a-InZnO (In:Zn = 1:1), O atom (bonded to 3 In; 3.52 Å from the defect) at interstitial H (charge -1; as a hydroxyl; nearest metals Zn at 2.5 Å, In at 2.6 Å, In at 2.8 Å, Zn at 2.8 Å and In at 3.5 Å) / DFT-r2SCAN (remark: such values missed their lab check; a learned potential made the glass; it may ionize in a larger cell; metals trap two of the electrons, and in HSE06 such forms are almost never as stable as charge +1; includes a lasting rearrangement of the glass) / NQCC C_Q for ¹⁷O: 5.81 MHz / asymmetry η_Q of the quadrupole coupling tensor: 0.32
tungsten (No. 223), A15 structure, in shear on (001) along [110], other stresses relaxed / DFT-r2SCAN / W–W distance for the most elongated W–W neighbor pair under 0% shear strain: 2.823 Å / W–W distance for the most elongated W–W neighbor pair under 1.4% shear strain: 2.836 Å / W–W distance for the most elongated W–W neighbor pair under 3.5% shear strain: 2.856 Å / W–W distance for the most elongated W–W neighbor pair under 7% shear strain: 2.890 Å / W–W distance for the most elongated W–W neighbor pair under 10.5% shear strain: 2.927 Å / W–W distance for the most elongated W–W neighbor pair under 14% shear strain: 2.965 Å